| formula | symmetry | case | method | result |
|---|---|---|---|---|
| hexagonal CuZr5Te4 | P-6m2 | partner: MgO(001), face: (0 0 1) | r²SCAN+rVV10 | work of adhesion W_ad on MgO(001) (r2SCAN+rVV10) 1.34 J m-2 |
| tetragonal ScZr5Al2 | P4/mmm | partner: MgO(001) | r²SCAN+rVV10 | work of adhesion W_ad on MgO(001) (r2SCAN+rVV10) 2.00 J m-2 |
| La3MnN5 | I4/mcm | - | r²SCAN+rVV10 | work of adhesion W_ad on MgO(001) (r2SCAN+rVV10) 1.02 J m-2 |
| tetragonal YZr8Al3 | P4/mmm | partner: MgO(001) | r²SCAN+rVV10 | work of adhesion W_ad on MgO(001) (r2SCAN+rVV10) 2.07 J m-2 |
| CoRu7 | P-6m2 | - | r²SCAN+rVV10 | work of adhesion W_ad on MgO(001) (r2SCAN+rVV10) 0.98 J m-2; wetting ratio W_ad/2γ with MgO(001) (r²SCAN+rVV10) 0.13 |
| cubic VW | Pm-3m | partner: MgO(001) | r²SCAN+rVV10 | work of adhesion W_ad on MgO(001) (r2SCAN+rVV10) 2.49 J m-2 |
| orthorhombic La3Zn2Al3 | Cmcm | - | r²SCAN+rVV10 | work of adhesion W_ad on MgO(001) (r2SCAN+rVV10) 0.57 J m-2; specific interfacial energy σ with the (001) face of MgO calculated using r2SCAN+rVV10 1.61 J m-2; wetting ratio W_ad/2γ with MgO(001) (r²SCAN+rVV10) 0.31 |
| tetragonal ScZr2Ti2Os5 | P4/mmm | partner: MgO(001) | r²SCAN+rVV10 | work of adhesion W_ad on MgO(001) (r2SCAN+rVV10) 2.47 J m-2 |
| W9Re | R-3m | - | r²SCAN+rVV10 | work of adhesion W_ad on MgO(001) (r2SCAN+rVV10) 1.44 J m-2; specific interfacial energy σ with the (001) face of MgO calculated using r2SCAN+rVV10 3.69 J m-2; wetting ratio W_ad/2γ with MgO(001) (r²SCAN+rVV10) 0.19 |
| tetragonal Ti5Ga2N | I4/mmm | partner: MgO(001) | r²SCAN+rVV10 | work of adhesion W_ad on MgO(001) (r2SCAN+rVV10) 2.31 J m-2 |
| hexagonal Hf5NiSb3 | P6_3/mcm | partner: MgO(001), face: (0 0 1) | r²SCAN+rVV10 | work of adhesion W_ad on MgO(001) (r2SCAN+rVV10) 0.99 J m-2 |